DFT results

DFT (PBE) run on orthorhombic Ag3Cu3Sn2 (Amm2, orthorhombic), -2% (010) biaxial strain finished: length of lattice vector a = 4.438 Å, b-axis lattice constant = 6.074 Å, cell parameter along the c axis = 10.12 Å, crystal density = 9.150 g/cm³, average nearest-neighbour interatomic distance = 2.743 Å, shortest Cu–neighbor distance in the first coordination shell = 2.660 Å